DFT results

A V_Pd× center in cubic Li₂CdPd (space group Fm-3m) (32 atoms per supercell) was studied in WC, where its density of states within about 0.4 eV of the Fermi energy equals 0.330 states/eV per atom. A Sb_As× center in CuPt-type GaAs₀.₅Sb₀.₅ (28 atoms per supercell) was studied in PBEsol (remark: doubtful), where its density of states within about 0.4 eV of the Fermi energy equals 0.035 states/eV per atom. monoclinic Pt₂LiAg₃H₄ (space group C2) was studied in PBEsol, where its density of states within about 0.4 eV of the Fermi energy equals 0.139 states/eV per atom. Within SCAN, a V_Sr× center in tetragonal SrSnP (space group P4/nmm) (24 atoms per supercell) (remark: doubtful: the average over energy may be far from the value at the Fermi level itself, and can even change the other way) is found to have a density of states within about 0.4 eV of the Fermi energy of 0.295 states/eV per atom.